## cubic cadmium(II) telluride in No. 216, 30° Shockley partial dislocation, Burgers vector 1/6⟨112⟩, line along ⟨110⟩, glide plane (111), core structure: glide set, unreconstructed, dipole array with cores 22 Å apart
DFT-r2SCAN results
remark: not checked against measurements
core energy (core radius b, mean of the Cd and Te cores): 0.100 eV/Å
line energy (core, elastic and stacking fault parts, mean of the Cd and Te cores): 0.204 eV/Å
prelogarithmic elastic factor: 0.054 eV/Å
excess volume per unit length (mean of the Cd and Te cores): 1.4 Å³/Å

## cubic elemental silicon in No. 227, negative Frank partial dislocation, Burgers vector 1/3⟨111⟩, line along ⟨110⟩, fault plane (111), lowest core structure found, dipole array with cores 16 Å apart
DFT-r2SCAN results
remark: not checked against measurements; a split core, whose energy depends on the cell
core energy (core radius b, mean of two unlike cores): 0.723 eV/Å
line energy (core, elastic and stacking fault parts, mean of two unlike cores): 1.000 eV/Å

## cubic palladium in No. 225, edge dislocations with b = 1/2⟨110⟩, Burgers vector 1/2⟨110⟩, line along ⟨112⟩, glide plane (111), dipole array with cores 24 Å apart
DFT-PBEsol results
remark: not checked against measurements; includes a splitting whose width the cell sets
core energy (core radius b): 0.115 eV/Å

## hexagonal aluminium nitride in No. 186, (0001) Shockley partial with b = 1/3⟨1-100⟩ and 30° character, Burgers vector 1/3⟨1-100⟩, line along ⟨11-20⟩, glide plane (0001), core structure: shuffle set, without the glide set's core column, dipole array with cores 14 Å apart
DFT-r2SCAN results
remark: not checked against measurements
core energy (core radius b, mean of the Al and N cores): 1.257 eV/Å
line energy (core, elastic and stacking fault parts, mean of the Al and N cores): 1.738 eV/Å
prelogarithmic elastic factor: 0.226 eV/Å
excess volume per unit length (mean of the Al and N cores): 3.6 Å³/Å

## cubic aluminium antimonide in No. 216, perfect dislocation of pure screw character, Burgers vector 1/2⟨110⟩, line along ⟨110⟩, lowest core structure found, dipole array with cores 21 Å apart
DFT-r2SCAN results
remark: not checked against measurements; a split core, whose energy depends on the cell; the lowest core is split in two, so its energy depends on the cell
core energy (core radius b): 0.310 eV/Å
line energy (core and elastic parts): 0.623 eV/Å

## cubic zinc monoselenide in No. 216, 30° Shockley partial dislocation, Burgers vector 1/6⟨112⟩, line along ⟨110⟩, glide plane (111), core structure: glide set, unreconstructed, dipole array with cores 19 Å apart
DFT-r2SCAN results
remark: not checked against measurements
core energy (core radius b, mean of the Se and Zn cores): 0.149 eV/Å
line energy (core, elastic and stacking fault parts, mean of the Se and Zn cores): 0.312 eV/Å
prelogarithmic elastic factor: 0.084 eV/Å
excess volume per unit length (mean of the Se and Zn cores): 1.6 Å³/Å